Simulation summary

compound & symmetry & case & theory & remark & work function [eV] & measured \\
\hline
cobalt (40-41) & P6$_3$/mmc & unreconstructed stepped surface, (10-10) terraces with closely spaced top two planes, edge termination second lowest in PBEsol energy, with 6-fold coordinated Co as its least coordinated atom & PBEsol & not checked against measurements & 4.6 & Co (phase not stated): work function 5 eV (clean surface in vacuum) \\